Mn2Rh3Pt3 (space group Pmmm) was studied in r2SCAN + spin-orbit coupling, where its anisotropy constant K equals 0.61 MJ/m³ and its magnetocrystalline anisotropy energy equals 0.22 meV per magnetic atom.
Al(100) [Fm-3m] on top of TaN(11-20) [P-62m] was studied in r2SCAN+rVV10, where its Φ(Al) − Φ(TaN) equals -0.73 eV.
The 193Ir Mössbauer spectrum of NiIrTe4 (space group P2/m) was studied in r2SCAN+rVV10, where its Ir Mössbauer ΔEQ equals 1.48 mm/s, its zz component of the Ir electric-field-gradient tensor in its principal axis system equals 9.08 ×10²¹ V/m² and its EFG asymmetry parameter η at the Ir site equals 0.60.
AuSe6Br2 (space group P-1) was studied in r2SCAN+rVV10, where its zz component of the Au electric-field-gradient tensor in its principal axis system equals 15.7 ×10²¹ V/m², its EFG asymmetry parameter η at the Au site equals 0.76, its magnitude of the Au quadrupole coupling constant equals 208 MHz and its frequency of the uppermost Au NQR line equals 113 MHz.
Within r2SCAN, HoPtGe2 (space group Immm) is found to have a zz component of the Pt electric-field-gradient tensor in its principal axis system of 6.11 ×10²¹ V/m² and an EFG asymmetry parameter η at the Pt site of 0.84.
Sn2Sb2Te4S (space group P-3m1) was studied in HSE06 + spin-orbit coupling, where its undoped thermopower at 300 K with ∇T along a equals -17 μV K⁻¹, its undoped thermopower at 600 K with ∇T along a equals -1 μV K⁻¹ and its undoped thermopower at 900 K with ∇T along a equals 7 μV K⁻¹.
Within r2SCAN, Ca2AuGe2Si (space group Fmmm) is found to have a zz component of the Au electric-field-gradient tensor in its principal axis system of 30.1 ×10²¹ V/m², an EFG asymmetry parameter η at the Au site of 0.27, a magnitude of the Au quadrupole coupling constant of 398 MHz, a frequency of the uppermost Au NQR line of 202 MHz and an EFG asymmetry parameter η at the Ge site of 0.13.
Within r2SCAN, Ca3Ge (space group P21/m) is found to have a Ca-3d N(EF) per eV per Ca atom of 0.053, a Ge-4s N(EF) per eV per Ge atom of 0.004 and a Ge-4p N(EF) per eV per Ge atom of 0.022.
Within r2SCAN, BaCaMnTe3 (space group Pnma) is found to have an AFM–PM transition temperature TN of 26 K.
Vacancy-mediated F diffusion on the O sublattice in hexagonal lanthanum oxide (q=+1) was studied in r2SCAN (remark: only the highest hops were relaxed with spin polarisation), where its energy barrier for migration in at least the [1 0 0] direction equals 1.50 eV and its highest TS energy among impurity hops equals 1.20 eV.
Within r2SCAN, BaAu4As3 (space group P4/mmm) is found to have a zz component of the Au electric-field-gradient tensor in its principal axis system of -6.07 ×10²¹ V/m² and an EFG asymmetry parameter η at the Au site of 0.58.
Within HSE06 + spin-orbit coupling, holes in Cu2ZrSeS2 (space group C2/m) is found to have a max. power factor/τ (T = 300 K) of 8.9 ×10¹⁰ W/(m K² s).
Within r2SCAN, LaYAu2 (space group P4/mmm) is found to have a zz component of the Au electric-field-gradient tensor in its principal axis system of 13.3 ×10²¹ V/m², an EFG asymmetry parameter η at the Au site of 0.96, a magnitude of the Au quadrupole coupling constant of 175 MHz and a frequency of the uppermost Au NQR line of 100 MHz.
a-Co71W15Zr14 was studied in r2SCAN (remark: a learned potential made the glass; the density missed its lab check), where its mean coordination by solid-angle shells equals 12.370 and its mean bond length by solid-angle shells equals 2.65 Å.
Valence-band holes in Ca4Ti3O10 (space group Pbca) was studied in HSE06 (remark: The holes are so heavy that they may hop rather than move in bands, which the calculation assumes), where its max. power factor/τ (T = 300 K) equals 17 ×10¹⁰ W/(m K² s), its max. power factor/τ (T = 600 K) equals 23 ×10¹⁰ W/(m K² s) and its max. power factor/τ (T = 900 K) equals 24 ×10¹⁰ W/(m K² s).
cobalt(II) selenide (CoSe) (space group Pmmn) was studied in r2SCAN, where its Curie-Weiss temperature θCW equals -236 K.
Sc2CrRu3 (space group P6_3/mmc) was studied in r2SCAN + spin-orbit coupling, where its m_orb(Sc) for M ∥ c equals -0.005 Bohr magnetons, its m_orb(Cr) for M ∥ c equals -0.021 Bohr magnetons, its Sc orbital magnetic moment (spin quantization axis along a) equals -0.005 Bohr magnetons and its Cr orbital magnetic moment (spin quantization axis along a) equals -0.002 Bohr magnetons.
The Mössbauer hyperfine parameters of 193Ir in SrRu2IrGa4 (space group R-3m) was studied in r2SCAN, where its Ir Mössbauer ΔEQ equals -0.77 mm/s, its zz component of the Ir electric-field-gradient tensor in its principal axis system equals -5.01 ×10²¹ V/m² and its EFG asymmetry parameter η at the Ir site equals 0.00.
Within r2SCAN and r2SCAN+rVV10, Al2TeSe2 (space group I4_1md) (remark: signs depend on the cell's orientation) is found to have an electronic EO coefficient r51^el of 0.12 pm/V and an electronic EO coefficient r13^el of 0.12 pm/V.
Within r2SCAN+rVV10 with HSE06 band edges, ZnSb(010) [Pbca] deposited on CsS(101) [Immm] (remark: this method missed its lab check) is found to have a valence band offset ΔEv (positive if lower in CsS) of -0.02 eV and a conduction band offset ΔEc (positive if lower in CsS) of -2.14 eV.
TiFeCo2Ir2Ga2 (space group P-4m2) was studied in r2SCAN + spin-orbit coupling, where its Co orbital magnetic moment (spin quantization axis along a) equals 0.021 Bohr magnetons.
Within r2SCAN, Sr5Al (space group C2/m) is found to have a zz component of the Al electric-field-gradient tensor in its principal axis system of 0.92 ×10²¹ V/m², an EFG asymmetry parameter η at the Al site of 0.45, a magnitude of the Al quadrupole coupling constant of 3.25 MHz and a frequency of the uppermost Al NQR line of 0.939 MHz.
The Mössbauer hyperfine parameters of 193Ir in MgVIr2 (space group P4/mmm) was studied in r2SCAN, where its Ir Mössbauer ΔEQ equals 2.99 mm/s, its zz component of the Ir electric-field-gradient tensor in its principal axis system equals 19.4 ×10²¹ V/m² and its EFG asymmetry parameter η at the Ir site equals 0.00.
Within r2SCAN, calcium tartrate (CaH4C4O6) (space group C222_1) (at 300 K) is found to have a 90% thermal conductivity accumulation frequency at 100 nm grain size of 208 1/cm.
Fe2Rh5Ir (space group I4/mmm) was studied in r2SCAN, where its zz component of the Ir electric-field-gradient tensor in its principal axis system equals -2.34 ×10²¹ V/m², its EFG asymmetry parameter η at the Ir site equals 0.64, its magnitude of the Ir quadrupole coupling constant equals 46.2 MHz and its frequency of the uppermost Ir NQR line equals 24.6 MHz.
The Mössbauer hyperfine parameters of 197Au in AuGe2 (space group Pnnm) was studied in r2SCAN, where its Au Mössbauer ΔEQ equals 2.27 mm/s, its zz component of the Au electric-field-gradient tensor in its principal axis system equals 20.4 ×10²¹ V/m² and its EFG asymmetry parameter η at the Au site equals 0.56.
Within HSE06, Ba3YFe2O8 (space group P-3m1) is found to have a calculated band gap of 0.2 eV.
La3MnGaS7 (space group P6_3) was studied in r2SCAN + spin-orbit coupling, where its anisotropy constant K equals -0.076 MJ/m³ and its magnetocrystalline anisotropy energy equals -0.13 meV per magnetic atom.
The point defect Al(V) in aluminum vanadate (AlVO4) (space group P-1) (site 2i at 0.2 0.1 0.84, in the growth that favours it most) was studied in r2SCAN with HSE06 band edges, where its defect formation energy E^f for a mid-gap Fermi level equals 3.19 eV.
Within r2SCAN+rVV10, R-3m Ge4As2Te7(0001) on I-4 InPS4(100) is found to have an interface dipole potential step ΔV of -0.09 eV.
The Mössbauer hyperfine parameters of 197Au in Sr3Au2 (space group P4/mbm) was studied in r2SCAN, where its Au Mössbauer ΔEQ equals -0.91 mm/s, its zz component of the Au electric-field-gradient tensor in its principal axis system equals -8.54 ×10²¹ V/m² and its EFG asymmetry parameter η at the Au site equals 0.24.
Within r2SCAN, the Mössbauer hyperfine parameters of 193Ir in Mn3Ir (space group Pmmn) is found to have an Ir Mössbauer ΔEQ of 1.46 mm/s, a zz component of the Ir electric-field-gradient tensor in its principal axis system of 9.30 ×10²¹ V/m² and an EFG asymmetry parameter η at the Ir site of 0.33.